Cm2AuP2O in C2/m
functional: HSE
calculated minimum direct energy gap: 0.18 eV

GaIrLaY in Amm2, No. 38
functional: r²SCAN
hyperbolic bandwidth: 0.00 eV
avg. Im ε_inter for λ from 800 to 2500 nm: 32

K2GaAlSe4 in I-4
functional: r2SCAN+rVV10
mh (∥ ab): 1.2 mₑ
mh* along c: 0.48 mₑ

Ga4Mg5Pd in P4/mmm, No. 123
functional: r²SCAN
Vzz at the Pd nucleus: 1.28 ×10²¹ V/m²
(Vxx − Vyy)/Vzz at the Pd site: 0.00
absolute value of the nuclear quadrupole coupling constant of palladium: 20.5 MHz
Pd NQR frequency ν_NQR (highest line): 6.14 MHz

C13H12O4 in P21
functional: r2SCAN+rVV10
volume per atom: 8.8 Å³/atom

CoInZrS3 in Cmcm
functional: r2SCAN shifted to the HSE06 gap
refractive index in the long-wavelength limit: 3.40
electronic contribution to the dielectric constant: 11.6
n(589 nm): 3.92
birefringence Δn at long wavelengths: 0.488
birefringence at 589 nm: 0.285
E_onset (direct absorption, α = 1/μm): 1.29 eV

Rb3Na2OsO6 in C2/m
functional: HSE
maximum absolute local magnetic moment on Os (atomic-sphere integration): 0.43 μB

Cs3YTh2Te6 in C2/m
functional: r2SCAN+rVV10
worst-axis resistivity scaling figure of merit ρ0 × λ: 125 ×10⁻¹⁶ Ω m²

Br6CuSe2 in P-1, No. 2
functional: r2SCAN+rVV10
me* at 15° from [110]: 1.8 mₑ
electron effective mass at 5° from the c axis: 3.2 mₑ
me* at 28° from [1−10]: 5.0 mₑ

La2Rh3CuGa4 in P-4m2
functional: r²SCAN
average Bader volume per La atom: 21.5 Å³
average Bader volume per Rh atom: 22.0 Å³
average Bader volume per Cu atom: 15.7 Å³
average Bader volume per Ga atom: 15.7 Å³

MgMoRu2 in Fm-3m
functional: r²SCAN
spectral reflectance R(λ) at 450 nm: 67 %
spectral reflectance R(λ) at 550 nm: 67 %
spectral reflectance R(λ) at 633 nm: 64 %
spectral reflectance R(λ) at 650 nm: 63 %

BiLaRb2Te4 in P2/m, No. 10
functional: r2SCAN+rVV10
E(VB) − E(VB−1): 0.02 eV